Computed values

Sr2LuIrO6 (space group P21/c, No. 14) by r2SCAN => average QTAIM charge of Sr 1.63 e, average QTAIM charge of Lu 2.16 e, average QTAIM charge of Ir 2.05 e, average QTAIM charge of O -1.24 e
Al2S3 (space group Cc) by r2SCAN => average QTAIM charge of Al 2.35 e, average QTAIM charge of S -1.56 e
Ag3AlTe3 (space group P21/c, No. 14) by r2SCAN+rVV10 => average QTAIM charge of Ag 0.18 e, average QTAIM charge of Al 1.98 e, average QTAIM charge of Te -0.84 e
NbPd14In (space group P4/mmm, No. 123) by r2SCAN => average QTAIM charge of Nb 1.58 e, average QTAIM charge of Pd -0.18 e, average QTAIM charge of In 0.90 e